Calculated properties

| Formula | Space group | Case | Method | Remark | Result |
|---|---|---|---|---|---|
| ordered Hf₀.₅Zr₀.₅O₂ | Pc | W_Hf–Hᵢ complex, polar orthorhombic phase, Hf and Zr in alternate (001) planes, charge +1, spin 1, about C1 symmetry, nucleus: W with 7 O at 2.03 to 2.21 Å and 1 H at 2.41 Å, part of the defect and with the most spin | PBEsol on HSE06 geometries | transition-metal guests' couplings missed their lab check; much of the isotropic part may be the PAW potential's error; the PAW potential made test molecules' isotropic parts too large; the orbital term is left out, and may be large; the isotropic part lacks core polarization | tungsten-183 isotropic HFCC -116 MHz |
| reaction cyclo[CH(Si)CHCHCHCH]* → (Cp)* + Si* on Si-terminated Mo5Si3(110) | - | - | r2SCAN+rVV10//rev-vdW-DF2 | the same calculation in rev-vdW-DF2 missed its lab check | activation barrier relative to the adsorbed reactant 0.93 eV |
| Pt(111)/Pca2_1-Hf₀.₅Zr₀.₅O₂(111)/Pt(111) junction in short circuit | - | 6 cation planes thick, ordered alloy, fcc Pt strained to fit the film, abrupt single-domain model, polarization counted from cubic fluorite, with Si in place of all the outermost cations at its top interface, polarized toward the top interface | TASK on r2SCAN+rVV10 geometries | the same calculation in HSE06 missed its lab check; an electrode reconstructed; rough, as the potential in the film isn't linear | conduction-band offset from the electrode Fermi level (P away from the interface) 2.67 eV; electron Schottky barrier height with polarization pointing toward the interface 2.26 eV; depth of the valence-band maximum below the electrode Fermi level (P away from the interface) 2.60 eV; depth of the valence-band maximum below the electrode Fermi level (P toward the interface) 3.00 eV |
| gaseous Mg(NHMe)(NEtMe) | - | name: (ethylmethylamido)(methylamido)magnesium | G0W0@ωB97X-D3(BJ)//ωB97X-D3(BJ) | not checked against measurements | IE of occupied level 14, numbered from the top with degenerate levels merged 21.2 eV; IE of occupied level 15, numbered from the top with degenerate levels merged 24.0 eV; IE of occupied level 16, numbered from the top with degenerate levels merged 25.8 eV; IE of occupied level 17, numbered from the top with degenerate levels merged 26.7 eV |
| rutile GeO₂ | - | Auᵢ | r2SCAN with HSE06 band edges + a hydrogenic model with r2SCAN's band mass | a lower state may be missing; spin-orbit coupling matters here, and is left out; not converged with the cell's size; less sure for a partly filled d or f shell; the host's gap may be too narrow | (+/0) thermodynamic transition level above the valence band edge 3.73 eV; (+/0) thermodynamic transition level below the conduction band edge 0.02 eV |
| 4H-SiC | - | S_C–S_C complex, 4H polytype, charge +1, spin 1/2, on the hexagonal site of C and the quasi-cubic site of C, about Cs symmetry, nucleus: Si with 4 C at 1.88 to 1.89 Å, 2.71 Å from the atom with the most spin | r2SCAN on HSE06 geometries | the isotropic part lacks core polarization | isotropic ²⁹Si hyperfine parameter A_iso 7.50 MHz; ²⁹Si dipolar hyperfine coupling T (A∥ = a_iso + 2T) -1.56 MHz |
| interstitial H atom near the interface of Al₂SiO₅ with GaN(0001) | - | z = 2.8 Å into the a-Al₂SiO₅ from interface 2, GaN N face (0001̄) against amorphous Al₂SiO₅, coordination 1 O (q = +1) and 1 Al (q = -1) | TASK | one site in one model; one charge is only metastable; its depth differs with its charge; the same calculation in HSE06 missed its lab check | energy of the +1/0 transition level relative to the valence-band edge of GaN 4.78 eV |
| one HCl molecule on free-standing monolayer h-BN with a 13-atom hole (the three rings about one B) whose 9 rim atoms each carry one H | - | at the transition state for passing through | r2SCAN+rVV10 | - | ω_max of the guest (harmonic, fixed sheet) 2796 cm^-1; harmonic wavenumber ν̃ of the 2nd highest guest mode (rigid membrane) 394 cm^-1; ν_imag along the path (sheet atoms frozen) 131 cm^-1 |
| TiB₂ | P6/mmm | Feᵢ | r²SCAN | not checked against measurements; may not be converged with the cell's size | dissolution energy of Fe, referenced to bulk Fe 8.11 eV |
| Sr-substituted polar orthorhombic Hf₀.₅Zr₀.₅O₂ with Sr on 6.25% of cation sites and 3.12% of the O sites vacant to compensate it | - | coherent with the (111) plane of the polar phase at -2% biaxial strain, in its own most stable orientation, one SQS supercell (Hf₁₅Zr₁₅Sr₂O₆₂) | r²SCAN | not checked against measurements | minimum pseudocubic lattice parameter 5.035 Å; intermediate axis length of the pseudocubic unit cell 5.108 Å; maximum pseudocubic lattice parameter 5.248 Å |
| atomic N on N(CH₃)₂-precovered Mo(110) (4.5 N(CH₃)₂/nm²) | - | slab area 1.12 × 10⁻¹⁴ cm² per cell | rev-vdW-DF2 | - | q_ads (Bader) -1.22 e; adsorption-induced work function shift Δφ 0.08 eV; highest harmonic wavenumber of the adsorbate 559 cm^-1 |
| Mn/Rh(111) (single adatom, 3% biaxial compression) | - | - | GGA-PBEsol | - | minimum adatom–Rh distance at the TS of the lowest-barrier hop 2.38 Å; transition-state height above the clean surface's topmost atom, for the lowest-barrier hop 1.96 Å; Bader charge at the saddle point for the most favorable hop 0.65 e; magnitude of the adatom's Hirshfeld spin moment at the transition state of the lowest-barrier hop 4.23 μ_B |
| interfacial N dangling bond backed by three Ga, with F added, in Si₃N₄ on the polar faces of GaN | - | 1.1 Å from the Si₃N₄/N-face GaN(0001̄) interface (interface 2), on the GaN side | r²SCAN | one site in one model; the site was built around H, so may be tight; a lower structure may be missing; the passivant doesn't stay bonded at the defect; the defect moves or rebonds away from this site; not checked against measurements | binding energy E_b referenced to an isolated F atom, positive for a bound state, with the defect charge unchanged at -1 2.39 eV; fluorine binding energy referenced to the isolated atom (Fermi energy at the center of the GaN bandgap, positive if favorable) 2.39 eV; binding energy relative to an isolated F atom with the Fermi level at the conduction band minimum of GaN (positive = bound) 3.29 eV |
| SiF₃–AsH₂ cluster model of As-doped silicon with its Si–As bond cleaved by HF₂⁻ in aqueous solution | - | microsolvated by 3 extra waters, 1 mol/L etchant, associative route, not the most favorable path found | ωB97M-V/SMD//B3LYP-D4 | this method missed its lab check; rough, as a constrained structure stands in for a saddle | free energy of activation ΔG_act (25 °C, max. rise from reactants or any prior minimum) 32.2 kJ mol⁻¹ |
| Au | Fm3̄m | B interstitial at the (111) intrinsic stacking fault, relative to the most stable bulk site | r2SCAN (VASP) | not checked against measurements | E_seg (0.0 Å from the fault midplane, coordinated by 6 Au) -0.346 eV; E_seg (1.2 Å from the fault midplane, coordinated by 5 Au) 0.226 eV; E_seg (2.3 Å from the fault midplane, coordinated by 6 Au) -0.184 eV; E_seg (4.8 Å from the fault midplane, coordinated by 6 Au) -0.018 eV; E_seg (12.5 Å from the fault midplane, coordinated by 4 Au) 0.480 eV |
| Ru6 cluster on a (101)-oriented α-cristobalite SiO₂ substrate with NH₂ at an areal density of 4.9 nm⁻² | - | most stable cluster geometry obtained, surface reaction not included | HSE06+D3(BJ)//r2SCAN+rVV10 | the same calculation in r2SCAN+rVV10 missed its lab check; may include a change of the surface itself; rests on an intact structure that is metastable against reacting with the surface; the surface is metastable, as it has a lower form | E_4 + E_2 − E_N (adsorbed clusters, N the total number of atoms) 3.52 eV |
| monoclinic ZrO₂ | - | Ta_Zr–Hᵢ complex, net charge 0 e | r²SCAN | such values missed their lab check | initial-state ΔE_B(O 1s) w.r.t. perfect crystal (avg. of 2 atoms at r = 3.0 Å from defect center, lower-valued of 2 site types at this r) -0.04 eV; O 1s BE shift vs. defect-free bulk in the initial-state approximation (single atom 3.0 Å from the defect centre, higher-valued of 2 environments at this distance) 0.01 eV; initial-state shift in O 1s core-electron binding energy (ΔCEBE) from its perfect-crystal value, for a single atom 3.5 Å from the defect center -0.01 eV; initial-state shift in O 1s core-electron binding energy (ΔCEBE) from its perfect-crystal value, for a single atom 3.7 Å from the defect center 0.02 eV; initial-state shift in O 1s core-electron binding energy (ΔCEBE) from its perfect-crystal value, for a single atom 4.4 Å from the defect center 0.10 eV |
| amorphous oxide of Ga and Zn in the atomic ratio 1:2 | - | O atom (bonded to 4 Zn; 3.28 Å from the defect) at an O vacancy holding one H (charge +1; as H on metal; the missing O was bonded to 1 Ga and 2 Zn; nearest metals Ga at 1.8 Å, Zn at 1.9 Å, Zn at 2.4 Å, Zn at 3.3 Å and Zn at 3.4 Å) | r²SCAN | such values missed their lab check; a learned potential made the glass | oxygen-17 quadrupolar coupling C_Q 2.53 MHz; EFG tensor asymmetry 0.43 |
| freestanding (100)-oriented ZrO₂ thin film 6 cation layers thick, cut from the ferroelectric orthorhombic Pca2_1 phase | - | polar axis c, 1 by 2 supercell, bare, Ge_Zr doping at 1 per 51 Å² cell, dopants in the subsurface cation layer | r2SCAN+rVV10 | not checked against measurements; includes the doped film's leaving its phase | mean change on doping in the bond vectors of cation layer 1, counted from the face near the dopants 0.31 Å; mean change on doping in the bond vectors of cation layer 2, counted from the face near the dopants 0.38 Å; mean change on doping in the bond vectors of cation layer 3, counted from the face near the dopants 0.37 Å; mean change on doping in the bond vectors of cation layer 4, counted from the face near the dopants 0.38 Å; mean change on doping in the bond vectors of cation layer 5, counted from the face near the dopants 0.31 Å; mean change on doping in the bond vectors of cation layer 6, counted from the face near the dopants 0.20 Å |
| wurtzite AlN | P63mc | Ca on Al's site next to a vacancy of N, in its lowest form at each charge | HSE06 | not checked against measurements | shift of the defect formation energy on -1.5% hydrostatic volume change, q = +1, Fermi level pinned at the valence band maximum 220 meV; shift of the defect formation energy on +1.5% hydrostatic volume change, q = +1, Fermi level pinned at the valence band maximum -226 meV; strain-induced shift in formation energy under -2% in-plane biaxial strain on (001), q = +1, E_F = E_VBM 373 meV; strain-induced shift in formation energy under +2% in-plane biaxial strain on (001), q = +1, E_F = E_VBM -444 meV; formation energy at -1% strain under [100] uniaxial stress relative to the unstrained crystal, charge state +1, energetically most favourable orientation, Fermi level at the valence band maximum 40 meV; formation energy at +1% strain under [100] uniaxial stress relative to the unstrained crystal, charge state +1, energetically most favourable orientation, Fermi level at the valence band maximum -85 meV |
| wurtzite GaN | P63mc | B on Ga's site next to Fe on Ga's site, charge 0, spin 5/2, about C1 symmetry, nucleus: Ga with 4 N at 1.95 to 1.96 Å, 3.22 Å from the atom with the most spin | HSE06 | the isotropic part lacks core polarization | Fermi contact term for ⁶⁹Ga 6.43 MHz; ⁶⁹Ga anisotropic hyperfine parameter b (A∥ = a + 2b) 0.93 MHz |
| protolytic elimination of CH₄ from Si(CH₃)₃(NH₂) + NH₃ to form Si(CH₃)₂(NH₂)₂ in the gas phase | - | - | transition-state theory with Eckart tunneling on ωB97M-V//ωB97X-D3(BJ) | this method missed its lab check on rates | log₁₀[k_∞(100 °C)/(cm³ molec⁻¹ s⁻¹)] -41.2; log₁₀[k_∞(200 °C)/(cm³ molec⁻¹ s⁻¹)] -35.4; log₁₀[k_∞(300 °C)/(cm³ molec⁻¹ s⁻¹)] -31.7; log₁₀[k_∞(400 °C)/(cm³ molec⁻¹ s⁻¹)] -29.0 |
| the reaction AlI3* → AlI2* + I* on Al/Sc-terminated Al3Sc(111) precovered with 2.5 (MeCp) per nm² | - | 2.03 nm² cell | harmonic transition-state theory on optB88-vdW//rev-vdW-DF2 | the same calculation in rev-vdW-DF2 missed its lab check on clean surfaces' barriers; the surface itself rearranges; may include a further rebuilding of the surface; may be too fast, as any rise to the separated fragments isn't counted | log10 of the reactive sticking probability at 300 °C, assuming no blocking by the layer 0.0 |
| tetragonal (P42/nmc) HfO₂:In with In at a cation-site fraction of 6.25% and compensating V_O at an O-site fraction of 1.56% | - | coherent with the (001) plane of the polar phase at -2% biaxial strain, in its own most stable orientation, one SQS supercell (Hf₃₀In₂O₆₃) | GGA-PBEsol | the same calculation in r2SCAN+rVV10 missed its lab check; the tetragonal cell is distorted, and is tetragonal only on average | relative energy (polar Pca2_1 film = 0) 38.3 meV per formula unit |
| amorphous indium gallium zinc oxide with an atomic ratio of In:Ga:Zn = 5:1:3 | - | O atom (neighbours Ga at 1.82 Å (which has 4 O), In at 2.11 Å (6 O), In at 2.30 Å (5 O); 3.31 Å from the defect) at an O vacancy holding one H (charge +1; as H on metal; the missing O was bonded to 4 In; nearest metals In at 2.0 Å, In at 2.0 Å, In at 2.3 Å, In at 3.6 Å and In at 3.6 Å) | r²SCAN | such values missed their lab check; a learned potential made the glass | oxygen-17 quadrupolar coupling C_Q 5.65 MHz; EFG tensor asymmetry 0.62 |
| non-crystalline InGaZnO₄ | - | In atom (neighbours O at 2.10, 2.16, 2.21 and 2.24 Å; H at 2.16 Å; nearest metal Zn at 2.79 Å; 1.94 Å from the defect) with the most spin in its sphere at an O vacancy holding one H (charge 0; as H on metal; the missing O was bonded to 3 In and 1 Zn; nearest metals Zn at 1.8 Å, In at 1.9 Å, In at 2.3 Å, In at 2.3 Å and Ga at 3.5 Å) | LAK on r2SCAN geometries | a learned potential made the glass; it may ionize in a larger cell; this form is never the stable one in HSE06 | s-projected atomic spin population (PAW sphere) 0.137 electrons; l = 1 projected spin population in the atom's PAW augmentation sphere 0.079 electrons; l = 2 spin population in the atom's PAW augmentation sphere 0.002 electrons |
| amorphous In-Ga-Zn oxide (In:Ga:Zn = 1:4:1) | - | Ga atom (bonded to 5 O at 1.86 to 2.12 Å), defect-free, quenched sample 5 | HSE06 on r2SCAN geometries | such values missed their lab check; a learned potential made the glass | C_Q(⁷¹Ga) -29.9 MHz |
| θ-Al2O3 | C2/m | Hf on Al's site next to N on O's site, charge -1, spin 1/2, on the Al site with 6 O at a mean 1.93 Å and the O site with 4 Al at a mean 1.93 Å, about Cs symmetry, nucleus: Al with 6 O at 1.83 to 2.02 Å, 4.44 Å from the atom with the most spin | r2SCAN on HSE06 geometries | - | ²⁷Al quadrupolar coupling constant -4.94 MHz; Voronoi spin population of the atom 0.009 electrons |
| In atom occupying an Ta site in amorphous Ru₃₇Ta₃₇N₂₆ | - | sample mean, one value per site | r²SCAN | not checked against measurements; a learned potential made the glass; only 2 sites gave a value; sites were chosen for an easy hop of the host's atom | barrier to jump into a neighbouring Ta vacancy 0.43 eV |
| β-Si₃N₄ | - | Ge_Si–Ge_Si complex, charge -1, spin 1/2, about C1 symmetry, nucleus: Ge with 4 N at 1.87 to 1.93 Å, part of the defect and with the most spin | HSE06 | this charge is never the stable one; the sign means little, as η is near 1 | ⁷³Ge NQCC (eQV_zz/h) 25.2 MHz; asymmetry parameter of the electric-field-gradient (EFG) tensor 1 |
| metathesis reaction BBr(CH₃)₂ + Al(CH₃)₃ → B(CH₃)₃ + Al(CH₃)₂Br in the gas phase | - | - | CCSD(T)//ωB97X-D3(BJ) | not checked against measurements | ΔH_rxn at 298 K -83.7 kJ mol⁻¹ |
| rhombohedral perovskite LaAlO₃ | - | Cᵢ, μ_i = μ_i(pure element) for every species | rev-vdW-DF2 with HSE06 band edges | a lower state may be missing; not checked against measurements | energy of defect formation with the Fermi level at the gap centre 6.85 eV; lowest-formation-energy charge state at midgap 2 e |